Calculated properties

With WC, we obtain for Pb substituting for Ga (site 2 of 2) in InGaPAs [Cm] (12.5% Pb) a calculated E_LUMO − E_HOMO of 0.000 eV.
With r²SCAN+rVV10, we obtain for Ni on the Hg site (Ni_Hg) in stannite Cu2HgSnTe4 (1 in 4) a calculated E_LUMO − E_HOMO of 0.000 eV.
With r²SCAN+SOC, we obtain for Sb on the Bi site (Sb_Bi) (site 1 of 2) in a sheet of ordered Sn0.5Ge0.5Bi2Te4 (25% Sb) a calculated E_LUMO − E_HOMO of 0.169 eV.
With TASK, we obtain for a two-dimensional crystal of Si2Te a calculated E_LUMO − E_HOMO of 0.131 eV.
Calculations on Zn on the Ga site (Zn_Ga) (site 1 of 3) in trigonal ordered In0.25Ga0.75Te0.25S0.75 [P3m1, trigonal] (1 in 12) with B3PW91 yield a calculated E_LUMO − E_HOMO of 0.000 eV.
With r2SCAN meta-GGA, we obtain for a neutral Ga-site vacancy (V_Ga) (site 3 of 5) in monoclinic InGa5P4As2 [Pm, monoclinic] (24-atom cell) a calculated E_LUMO − E_HOMO of 0.000 eV.
Calculations on a neutral As-on-In antisite in In2GaBAs4 [Pmm2] (32-atom cell) with r2SCAN meta-GGA yield a calculated E_LUMO − E_HOMO of 0.000 eV.
With mBEEF, we obtain for monoclinic In8P2SnAs5 [P2, monoclinic] (close pair) a calculated E_LUMO − E_HOMO of 0.000 eV.
Calculations on As substituting for O in delafossite AgAlO2 [R-3m] (1 in 14) with HSE06 hybrid DFT yield a calculated E_LUMO − E_HOMO of 0.000 eV, a net magnetic moment of the simulation cell (spin only) of 1 μ_B and a maximum atom-resolved spin moment of 0.360 μ_B.
Calculations on a neutral La-site vacancy (V_La) (16-fold site) in cubic La5Ru3Al2 [I213, cubic] (40-atom cell) with TM yield a calculated E_LUMO − E_HOMO of 0.000 eV.
With HSE06 hybrid DFT, we obtain for Mn on the Si site (Mn_Si) in cubic Mg2SiO4 [Fd-3m, cubic] (1 in 8) a calculated E_LUMO − E_HOMO of 2.333 eV, a net magnetic moment of the simulation cell (spin only) of 3 μ_B and a maximum atom-resolved spin moment of 2.785 μ_B.
Calculations on a neutral Se-on-Te antisite defect (Se_Te) in monoclinic ordered Sn0.5Ge0.5Se0.5Te0.5 [Pm, monoclinic] (32-atom cell) with DFT-LDA yield a calculated E_LUMO − E_HOMO of 0.166 eV.
Calculations on monoclinic In3Ga4AsSb6 [Cm, monoclinic] with HSE06 hybrid DFT yield a calculated E_LUMO − E_HOMO of 0.000 eV.
With Hartree-Fock, we obtain for Se on the Cl site (Se_Cl) (3-fold site) in monoclinic CsBeCl3 [C2/m, monoclinic] (1 in 18) a calculated E_LUMO − E_HOMO of 9.795 eV.
With HISS, we obtain for rhombohedral In7PAs4Sb2 [R3m, rhombohedral] a calculated E_LUMO − E_HOMO of 0.000 eV.
With rVV10, we obtain for As on the Sb site (As_Sb) (site 2 of 3) in trigonal SbS [P-3m1, trigonal] (1 in 24) a calculated E_LUMO − E_HOMO of 0.000 eV.